| formula | system | theory | remark | surface work function in the presence of the adsorbate [eV] |
|---|---|---|---|---|
| Ru(0001), with a quarter layer of O in hcp hollows (2×2) | intact adsorbed RuO4, coverage 0.99 per nm² | r²SCAN on r²SCAN+rVV10 geometries | partly dissociated, with a bond stretched by over 18%; at best metastable, as a reacted form is lower | 5.65 |
| clean Rh(111) | reacted B2H6 (split into B2H5 (on Rh) and H (on Rh)), at a coverage of 1.01/nm² | r²SCAN on r²SCAN+rVV10 geometries | other products may be lower | 4.95 |
| clean Mo(110) | reacted HI (split into I (on Mo) and H (on Mo)), at a coverage of 0.89/nm² | r²SCAN on r²SCAN+rVV10 geometries | other products may be lower | 4.40 |
| clean Cu(111) | adsorbed atomic Br, at a coverage of 1.14/nm² | r²SCAN on r²SCAN+rVV10 geometries | - | 4.89 |
| (2×2) phase of fcc-site O on Ir(111) at 1/4 ML coverage | reacted SiH(NMe2)3 (rearranged), at a coverage of 0.98/nm² | r²SCAN on r²SCAN+rVV10 geometries | other products may be lower | 3.26 |
| bare NiSi(010), in the setting Pnma, whose b is the shortest axis | reacted SiH4 (split into SiH3 (on Ni and Si) and H (on Si)), coverage 0.89 per nm² | r²SCAN on r²SCAN+rVV10 geometries | the thin slab distorts; the surface is metastable, as it has a lower form; other products may be lower | 4.53 |
| bare RuAl(110) | intact adsorbed H2S, coverage 1.00 per nm² | r²SCAN on r²SCAN+rVV10 geometries | at best metastable, as a reacted form is lower | 4.15 |
| clean TiN(100) slab | adsorbed atomic Cl, at a coverage of 0.86/nm² | r²SCAN on r²SCAN+rVV10 geometries | - | 3.64 |
| bare NiAl(110) | intact adsorbed HCHO, coverage 1.08 per nm² | r²SCAN on r²SCAN+rVV10 geometries | - | 4.57 |
| clean Co(0001) | reacted EtI (split into C2H5 (on Co) and I (on Co)), at a coverage of 1.19/nm² | r²SCAN on r²SCAN+rVV10 geometries | other products may be lower | 4.15 |
| clean W(110) | intact adsorbed SiMe3(OMe), at a coverage of 0.88/nm² | r²SCAN on r²SCAN+rVV10 geometries | - | 3.60 |
| distorted, bare (100) slab of cubic TaN | intact adsorbed Mo(CO)6, at a coverage of 0.65/nm² | r²SCAN on r²SCAN+rVV10 geometries | the thin slab distorts; the surface is metastable, as it has a lower form | 4.28 |